- HfTiNiSi3 (space group Amm2): GGA-PBEsol lowest optical phonon at the zone centre (negative if imaginary) 108.8 cm⁻¹